- GeC, isolated sheet: rev-vdW-DF2 E_vac − E_CBM 3.0 eV